Simulation summary

When Gd on Al's site in GaAl7N8 (Cm) (an ordered alloy, on the 2a site with 4 N neighbours at a mean 1.90 Å) is calculated with r2SCAN with HSE06 band edges + a polaron self-interaction correction (remark: such peaks were too low in GaN), the emission peak if radiative (electron capture at charge +1) is 4.09 eV.
When a Nb_Pb center in macedonite (PbTiO3) is calculated with r2SCAN with HSE06 band edges (remark: such peaks were too low in GaN), the emission peak if radiative (hole capture at charge +2) is 1.14 eV.
We ran r2SCAN+rVV10 with HSE06 band edges on a B_Te center in ordered Mg0.75Cd0.25Te (#215) (alloy with ordered site occupancies) (remark: such peaks were too low in GaN) and found that its emission peak if radiative (electron capture at charge 0) is 1.05 eV.
When a Hf_Zn center in ordered ZnSe0.25S0.75 (#215) (alloy with ordered site occupancies) is calculated with r2SCAN with HSE06 band edges (remark: such peaks were too low in GaN), the emission peak if radiative (hole capture at charge +1) is 1.75 eV.